Computed values

1. InAl4As4Sb [I-4m2]: PET-OMat-S (machine-learned potential) mean atomic volume 25.9 A^3/atom
2. UAsTe [#129]: DFT-PBEsol D(E) averaged from about 0.2 eV below to about 0.2 eV above E_F 2.562 states/eV per atom, spin polarization near the Fermi level 87.07 %, largest local spin magnetic moment μ_spin 2.044 Bohr magnetons [experiment: UAsTe (UGeTe type, I4/mmm): ordered moment 1.6 μB (for U)]
3. intermetallic Cu2CoSn [#216], constrained to the Au2CoSn lattice: HISS net magnetic moment μ 0.49 μB per atom
4. intermetallic RhCo3Al4 [#123]: DFT-PBEsol mean atomic volume 11.7 A^3/atom
5. tantalum iron phosphide Ta4FeP [#124], under biaxial strain of +1.2% in the (001) plane: DFT-PBEsol optical reflectivity at a wavelength of 589 nm 56.63 %, n(589 nm) 4.487, extinction coefficient k at 589 nm 3.357, n(193 nm) 1.967, extinction coefficient k at 193 nm 2.676
6. intermetallic IrMn [#123], under biaxial strain of +1% in the (001) plane: PBEsol+DMFT theoretical band gap 0.00 eV
7. copper indium telluride CuInTe2 [#6]: rev-vdW-DF2 (remark: doubtful: the gap is so narrow that the bands may be crossed or inverted) theoretical E_g (direct) 0.210 eV [experiment: CuInTe2 (I-42d): band gap 0.96 eV (approximate)]
8. perovskite MgGeO3: MACE-MPA-0 (machine-learned potential) formation energy per atom -2.18 eV per atom [experiment: MgGeO3 (phase not stated): formation enthalpy -1208.3 kJ/mol (298 K)]